Calculated properties

Within r2SCAN meta-GGA, the Zn(Cu) defect (site 1 of 4) in Mg₃ZrCu₈ (P3m1, trigonal) (substitution level 1/24) is found to have a substitution energy E_sub of -0.29 eV.

Ni₆Co₈AlRu (I4/mmm, tetragonal) was studied in SOGGA (remark: doubtful: it includes the strain energy of another functional's geometry), where its formation energy referenced to the P4/mmm phases of Ni₃Co₄Al and Ni₃Co₄Ru equals -9.430 meV per atom.

Within r²SCAN+rVV10, Cu substituting for Si in Nb5Si3 (P63/mcm) (1 in 12) is found to have a mean density of states in a window of roughly ±0.4 eV centred on E_F of 0.607 states/eV per atom.

Pt₃S₂Se₂Te₂ (Cm, monoclinic) was studied in DFT (PBEsol), where its lattice parameter a equals 19.68 angstrom, its lattice parameter b equals 3.780 angstrom, its unit-cell parameter c equals 4.979 angstrom, its ρ equals 9.528 g cm⁻³, its average nearest-neighbor distance ⟨d_NN⟩ equals 2.487 angstrom and its angle β between the conventional lattice vectors a and c equals 91.37 deg.

Bi substituting for Ge in Hf2Ge (I4/mcm) (1 in 8) was studied in r2SCAN meta-GGA, where its lattice parameter a equals 6.648 angstrom, its unit-cell parameter c equals 5.350 angstrom, its doped-site bond distance d_avg, averaged over the 10 nearest neighbours equals 2.902 angstrom and its relative variation of the volume per atom equals 2.643 %.

As measured, bulk Ca3N2 (α, anti-bixbyite, Ia-3) has a band gap of 1.55 eV. Within HSE12s, a (1 0 0)-oriented calcium nitride surface (C2/m, monoclinic) (4.9 Å slab) is found to have a calculated smallest valence-to-conduction band gap at the same k-point of 0.836 eV.

The Sn(Si) defect in Sc₃MnAl₃Si₂ (P31m, trigonal) (substitution level 1/6) was studied in optB88-vdW (remark: not the ground state; doubtful: it includes the strain energy of another functional's geometry), where its substitution energy E_sub equals 0.90 eV.

Within DFT (PBEsol), a (1 1 0)-oriented Co₄Ga₃Ge surface (P4/mmm, tetragonal) (10.0 Å slab) is found to have a net spin moment of 0.04 μB/atom.

Within PET-OMat-S (machine-learned potential), HfZrTaTe₂Se₄ (Cm, monoclinic) (remark: doubtful: it includes the strain energy of another functional's geometry) is found to have an E_f of -0.98 eV atom⁻¹.

Within r2SCAN meta-GGA, a (1 1 1)-oriented CmO₂ surface (Fm3̄m, cubic) (9.3 Å slab) (remark: doubtful: it includes the strain energy of another functional's geometry) is found to have a γ_surf of 0.82 J m⁻².

Within DFT (PBEsol), the (110) surface of HfAlC2 (P4/mmm) (11.3 Å film) is found to have a mean density of states in a window of roughly ±0.2 eV centred on E_F of 0.591 states/eV per atom.

Hg substituting for Al (next to 4 P) in InAl2P2Sb (Imm2) (1 in 10) was studied in HSE06 hybrid DFT, where its calculated largest energy gap near the Fermi level equals 0.889 eV and its calculated gap between the highest occupied and lowest unoccupied levels equals 0.000 eV.